## titanium vanadium ruthenium silicide (Ti3VRu2Si4) in Amm2, uniaxial [010] strain of +3%
vdW-DF results
density of states within about 0.2 eV of the Fermi energy: 0.726 states/eV per atom
DOS spin polarization near EF: 5.36 %
largest single-site spin moment (m_max): 0.875 μ_B